Calculated properties

compound  symmetry  system  theory  remark  result
La2AgZn3Ga4  P-4m2, No. 115  neutral missing Zn atom (v(Zn)) (4-fold site), 30-atom supercell, referenced to the pure elements  DFT-r2SCAN  -  E_form 1.76 eV
Nb3W2Mo2  Fmmm, No. 69  -  DFT-HSE06  -  calculated E_gap 0.00 eV
Mg2Rh2Si  P4/mbm  -  PET-OMat-S (machine-learned potential)  without LO-TO splitting  top zone-centre optical mode 408 cm^-1
(100) LaIrPdGa2 surface  P4/nmm, No. 129  slab thickness = 4.3 Å  MS0  doubtful: it includes the strain energy of another functional's geometry  specific surface energy 1.12 J/m2
Hf3S5Te  P31m, No. 157  two-dimensional (2D) nanosheet, number of layers: 2  DFT (LDA)  -  harmonic average of the effective mass of holes over crystal directions 0.220 m_e
RuCo6Zn  P4/mmm, No. 123  -  DFT-r2SCAN  -  D(E) averaged from about 0.4 eV below to about 0.4 eV above E_F 0.820 states/eV per atom; spin polarization P close to the Fermi level -46.43 %; highest spin moment of any atom 1.897 μ_B
AuAgCu2  Pmmm, No. 47  neutral missing Cu atom (v(Cu)), 32 atoms per supercell  DFT (LDA)  -  D(E) averaged from about 0.4 eV below to about 0.4 eV above E_F 0.269 states/eV per atom
RuCo2Cu  R3m, No. 160  -  DFT-r2SCAN  -  a-axis lattice constant 2.575 angstrom; unit-cell edge length c 50.06 angstrom